[r2SCAN] Zn2Ti4N3 in P-3m1, no. 164: modulus of rigidity = 96 GPa, elastic modulus (E) = 243 GPa